Computed values

monoclinic Hf₂Ta₃C₅ in C2/m was studied in PW91, where its DOS near EF (about ±0.2 eV) equals 0.269 states/eV per atom.

Within PBE, a sheet of NbMoTe4 is found to have a DOS near EF (about ±0.2 eV) of 0.355 states/eV per atom.

monoclinic ordered Hf₀.₅Ti₀.₅NbSi₂ in Pm (+1.5% biaxial strain in (100), no Poisson relaxation) was studied in PBEsol, where its DOS near EF (about ±0.2 eV) equals 0.513 states/eV per atom, its energy difference ΔE with respect to the unstrained lattice equals 8.084 meV atom⁻¹ and its avg. in-plane stress (+ = tension) equals 5.710 GPa.

trigonal Ge₂SbGaTe₅ in P3m1 ((0001)-plane biaxial strain: -0.8%) was studied in rev-vdW-DF2, where its DOS near EF (about ±0.2 eV) equals 0.319 states/eV per atom, its energy difference ΔE with respect to the unstrained lattice equals 0.858 meV atom⁻¹ and its avg. in-plane stress (+ = tension) equals -0.562 GPa.

Sb4As3I3 in C2/m (+1% biaxial strain in the (001) plane) was studied in PBE+D3(BJ), where its DOS near EF (about ±0.2 eV) equals 0.435 states/eV per atom, its energy difference ΔE with respect to the unstrained lattice equals 0.897 meV atom⁻¹ and its avg. in-plane stress (+ = tension) equals 0.538 GPa.

V2Ag4GaSi in R-3m (on the lattice of Mn2Ag4GaSi) was studied in PBE, where its DOS near EF (about ±0.2 eV) equals 0.929 states/eV per atom, its spin polarization near the Fermi level equals 64.81 % and its max. atomic spin moment ms equals 2.123 μB.

Within PBEsol, orthorhombic ordered PtGe₀.₅Si₀.₅ in Pmn2₁ (+3% biaxial strain in (001), no Poisson relaxation) is found to have a DOS near EF (about ±0.2 eV) of 0.270 states/eV per atom.

hexagonal TlFe₂Li in P6₃/mmc was studied in PBEsol, where its DOS near EF (about ±0.2 eV) equals 0.863 states/eV per atom, its spin polarization near the Fermi level equals -51.00 % and its max. atomic spin moment ms equals 2.402 μB.

monoclinic ordered Zr₀.₅Ti₀.₅WSi₂ in Pm ((001)-plane biaxial strain: +0.75%) was studied in PBE, where its DOS near EF (about ±0.2 eV) equals 0.665 states/eV per atom, its energy difference ΔE with respect to the unstrained lattice equals 1.573 meV atom⁻¹ and its avg. in-plane stress (+ = tension) equals 2.236 GPa.

Within PBE, cubic Pt₄TiBa in F4̄3m (remark: doubtful) is found to have a DOS near EF (about ±0.2 eV) of 0.826 states/eV per atom.

hexagonal SnGaMn₆ in P6̄m2 (under uniaxial strain of +1.6% in the [0001] direction, other dimensions fixed) was studied in PBEsol, where its DOS near EF (about ±0.2 eV) equals 1.367 states/eV per atom, its spin polarization near the Fermi level equals 43.07 %, its max. atomic spin moment ms equals 1.551 μB, its energy difference ΔE with respect to the unstrained lattice equals 2.721 meV atom⁻¹ and its σ (uniaxial, tension positive) equals 4.977 GPa.

orthorhombic SiGe₂ in Pnnm was studied in r2SCAN, where its DOS near EF (about ±0.2 eV) equals 0.301 states/eV per atom.